Calculated properties

We ran PBEsol on HSE06 geometries on the Al_Hf–Ta_Hf complex in ferroelectric orthorhombic HfO2 (charge -1, spin 1/2, about C1 symmetry, nucleus: Al with 6 O at 1.89 to 2.10 Å, part of the defect, 3.73 Å from the atom with the most spin) (remark: the electron may be partly the host's own) and found that its net spin on the atom (in its Voronoi cell) is 0.000 electrons.